Calculated properties

Task: estimate the PET-OMAD-S (machine-learned potential) result for rhombohedral InSc$_{4}$N$_{5}$ [R$\bar{3}$m, rhombohedral] (ε_[11$\bar{2}$0] = -1%, uniaxial).
Answer: energy relative to the unstrained structure 1.264 meV/atom and uniaxial stress (+ tensile, − compressive) -3.587 GPa

Task: estimate the MACE-MPA-0 (machine-learned potential) result for trigonal ZrHfN$_{2}$ [P$\bar{3}$m1, trigonal] (ε_[11$\bar{2}$0] = -1.5%, uniaxial).
Answer: energy relative to the unstrained structure 3.450 meV/atom and uniaxial stress (+ tensile, − compressive) -6.201 GPa

Task: estimate the PBE result for trigonal HgCd$_{5}$S$_{2}$Se$_{4}$ [P3m1, trigonal] (under biaxial strain of +2.4% in the (0001) plane).
Answer: energy relative to the unstrained structure 7.863 meV/atom and avg. in-plane stress (+ = tension) 1.797 GPa

Q: What does PBE give for orthorhombic AlGaInAs$_{3}$ [Imm2, orthorhombic] (ε_[010] = -0.5%, uniaxial)?
A: The energy relative to the unstrained structure is 0.201 meV/atom and the uniaxial stress (+ tensile, − compressive) is -0.458 GPa.

Q: What does LDA give for rhombohedral AlGa$_{2}$In$_{2}$N$_{5}$ [R3m, rhombohedral] (ε_[11$\bar{2}$0] = +1%, uniaxial)?
A: The energy relative to the unstrained structure is 0.967 meV/atom and the uniaxial stress (+ tensile, − compressive) is 3.137 GPa.

Task: estimate the PBE result for rhombohedral AlIn$_{3}$O$_{6}$ [R3, rhombohedral] (ε_[0001] = -0.8%, uniaxial).
Answer: energy relative to the unstrained structure 0.496 meV/atom and uniaxial stress (+ tensile, − compressive) -1.496 GPa

Q: What does r2SCAN give for Ag [R-3m] (+1.5% uniaxial strain along [1-100]) (remark: doubtful)?
A: The energy relative to the unstrained structure is 1.148 meV/atom.

Q: What does PBEsol give for orthorhombic WTiO$_{5}$ [Pmc2$_{1}$, orthorhombic] (+2.25% shear, axes [001] and [010])?
A: The energy relative to the unstrained structure is 0.552 meV/atom and the shear stress is 0.479 GPa.

Task: estimate the PW91 result for NiAgAl2 [R3m] (+3% biaxial strain in the (0001) plane) (remark: doubtful).
Answer: energy relative to the unstrained structure 14.56 meV/atom

Task: estimate the PET-OMat-S (machine-learned potential) result for orthorhombic TaTlS$_{3}$ [Pnma, orthorhombic] (ε_[100] = +1.5%, uniaxial).
Answer: energy relative to the unstrained structure 0.382 meV/atom and uniaxial stress (+ tensile, − compressive) 0.271 GPa

Task: estimate the MACE-MPA-0 (machine-learned potential) result for Mg4VN4 [P-43m] (+1.2% biaxial strain in the (001) plane).
Answer: energy relative to the unstrained structure 3.022 meV/atom and avg. in-plane stress (+ = tension) 3.229 GPa

Task: estimate the PET-OMAD-S (machine-learned potential) result for TiSnS4 [Imma] (-3% biaxial strain in the (001) plane).
Answer: energy relative to the unstrained structure 10.22 meV/atom and avg. in-plane stress (+ = tension) -2.798 GPa

Q: What does PBE give for monoclinic NbLaBa$_{2}$O$_{6}$ [C2/m, monoclinic] ((001)-plane biaxial strain: -3%, cell clamped out of plane)?
A: The energy relative to the unstrained structure is 25.64 meV/atom and the avg. in-plane stress (+ = tension) is -8.867 GPa.

Task: estimate the PBEsol result for Ruddlesden-Popper ZrBa$_{2}$O$_{4}$ (ε_[110] = +3%, uniaxial).
Answer: energy relative to the unstrained structure 7.096 meV/atom and uniaxial stress (+ tensile, − compressive) 4.593 GPa

Task: estimate the PET-OMat-S (machine-learned potential) result for trigonal Cu$_{2}$NiCo$_{2}$ [P3m1, trigonal] (+1.5% uniaxial deformation along [0001], cell otherwise fixed).
Answer: energy relative to the unstrained structure 2.283 meV/atom and uniaxial stress (+ tensile, − compressive) 4.284 GPa

Task: estimate the PET-OMAD-S+D3(BJ) (machine-learned potential) result for tetragonal cuprous iodide [P4/nmm, tetragonal] (ε_[110] = -1%, uniaxial).
Answer: energy relative to the unstrained structure 0.139 meV/atom and uniaxial stress (+ tensile, − compressive) -0.194 GPa

Q: What does PBE give for Li2AgSb [Cmcm] (+2.4% biaxial strain in the (001) plane)?
A: The energy relative to the unstrained structure is 3.877 meV/atom and the avg. in-plane stress (+ = tension) is 1.273 GPa.

Q: What does PBEsol give for InGaAl2Sb4 [Cm] (+1% uniaxial strain along [001], other dimensions held)?
A: The energy relative to the unstrained structure is 0.681 meV/atom and the uniaxial stress (+ tensile, − compressive) is 0.921 GPa.

Q: What does PET-OMAD-S (machine-learned potential) give for an isolated sheet of WTaS$_{4}$ (in-plane uniaxial ε = +2.25%, ⊥ shortest lattice translation, other dimensions kept constant)?
A: The energy relative to the unstrained structure is 5.255 meV/atom and the in-plane uniaxial stress (+ tensile, − compressive) is 2.460 N/m.

Task: estimate the PBE result for Nb2O2F3 [C2/c] (+3% biaxial strain in the (001) plane, other dimensions held).
Answer: energy relative to the unstrained structure 17.58 meV/atom and avg. in-plane stress (+ = tension) 6.768 GPa

Q: What does CHGNet 0.3.0 (machine-learned potential) give for orthorhombic TiMnO$_{4}$ [Cmmm, orthorhombic] (under biaxial strain of +0.8% in the (100) plane)?
A: The energy relative to the unstrained structure is 1.410 meV/atom and the avg. in-plane stress (+ = tension) is 2.634 GPa.

Q: What does PET-OMat-S (machine-learned potential) give for trigonal GaInN$_{2}$ [P3m1, trigonal] (under biaxial strain of +1% in the (10$\bar{1}$0) plane)?
A: The energy relative to the unstrained structure is 2.402 meV/atom and the avg. in-plane stress (+ = tension) is 2.743 GPa.

Q: What does PET-OMat-S (machine-learned potential) give for ThSb2 [P4/nmm] (+1.5% biaxial strain in the (110) plane, other dimensions held)?
A: The energy relative to the unstrained structure is 6.880 meV/atom and the avg. in-plane stress (+ = tension) is 2.401 GPa.

Q: What does PET-OMat-S (machine-learned potential) give for rhombohedral CoIr [R$\bar{3}$m, rhombohedral] (+1.6% uniaxial deformation along [11$\bar{2}$0], cell otherwise fixed) (remark: not the ground state)?
A: The energy relative to the unstrained structure is 4.371 meV/atom and the uniaxial stress (+ tensile, − compressive) is 6.628 GPa.

Q: What does LDA give for hexagonal ZrSeTe [P$\bar{6}$m2, hexagonal] (ε_[11$\bar{2}$0] = -1%, uniaxial)?
A: The energy relative to the unstrained structure is 0.307 meV/atom and the uniaxial stress (+ tensile, − compressive) is -0.337 GPa.

Q: What does PET-MAD-S 1.6 (machine-learned potential) give for monoclinic LaHO$_{2}$ [P2$_{1}$/m, monoclinic] (under biaxial strain of -1.5% in the (001) plane)?
A: The energy relative to the unstrained structure is 2.509 meV/atom and the avg. in-plane stress (+ = tension) is -2.027 GPa.

Task: estimate the PBEsol result for rhombohedral yttrium monoaluminate [R$\bar{3}$c, rhombohedral] (+1.5% uniaxial deformation along [0001], cell otherwise fixed).
Answer: energy relative to the unstrained structure 2.333 meV/atom and uniaxial stress (+ tensile, − compressive) 5.322 GPa

Q: What does PET-MAD-S 1.6+D3(BJ) (machine-learned potential) give for rhombohedral GaInO$_{3}$ [R3c, rhombohedral] (under biaxial strain of +1.5% in the (11$\bar{2}$0) plane)?
A: The energy relative to the unstrained structure is 4.647 meV/atom and the avg. in-plane stress (+ = tension) is 4.352 GPa.

Task: estimate the LDA result for SnSi5 [P3m1] (+2.4% biaxial strain in the (0001) plane).
Answer: energy relative to the unstrained structure 13.44 meV/atom and avg. in-plane stress (+ = tension) 4.090 GPa

Task: estimate the SevenNet-l3i5 (machine-learned potential) result for double perovskite MoCoBa$_{2}$O$_{6}$ (under biaxial strain of +2% in the (001) plane).
Answer: energy relative to the unstrained structure 1.299 meV/atom and avg. in-plane stress (+ = tension) 1.635 GPa

Q: What does PET-OMat-S (machine-learned potential) give for hexagonal TiPt$_{6}$Si$_{2}$ [P$\bar{6}$, hexagonal] ((0001)-plane biaxial strain: -3%, cell clamped out of plane)?
A: The energy relative to the unstrained structure is 43.95 meV/atom and the avg. in-plane stress (+ = tension) is -16.81 GPa.

Q: What does SevenNet-l3i5 (machine-learned potential) give for monoclinic InAg [Pm, monoclinic] (under biaxial strain of +1.6% in the (001) plane)?
A: The energy relative to the unstrained structure is 1.003 meV/atom and the avg. in-plane stress (+ = tension) is 0.455 GPa.